Simulation summary

InGaAl2N4 (space group I-42m), +6.75% shear strain between [100] and [001]
functional: PBE+D3(BJ)
calculated Eg (direct): 1.745 eV

BiLiCs2Br6 (space group Fm-3m), [111] axis strained uniaxially by -1%
functional: PBE0@PBE
calculated Eg (direct): 4.798 eV

PtRb2C2 (space group P-3m1)
functional: r2SCAN
calculated Eg (direct): 1.226 eV

La4LuSc3O12 (space group P-1), +3% shear strain between [010] and [100]
functional: PBE
calculated Eg (direct): 3.804 eV